First-principles data

CeGdS3 [Pnma, #62]
functional: r2SCAN meta-GGA
Ce magnetic moment: 0.97 Bohr magnetons

MoNi12Sn3 [P4/mmm, #123]
functional: r2SCAN meta-GGA
Mo magnetic moment: 0.26 Bohr magnetons